Computed values

α-K3NiO2, neutral point defect Ni_i, 24-atom supercell by hybrid DFT (HSE06) (remark: doubtful) → calculated maximum bandgap in the neighbourhood of the Fermi energy 1.682 eV